{"formula": "Si0.5Ge0.5(100)-(2×1), with one H on each dimer atom, then modified (added O: 0.8 per nm²)", "case": "recoil ejection of SiH from the surface, kick along the outward normal to the group SiH as a whole, which has 1 Si-Si, 1 Si-Ge and 1 Si-O bonds to the surface and whose Si lies 1.38 Å below the highest atom, 1.22 nm² cell at 0 K", "xc": "r2SCAN molecular dynamics", "remark": "not checked against measurements", "outward kinetic energy left to the SiH once it has escaped (estimated after a recoil of 11.85 eV) [eV]": 0.83}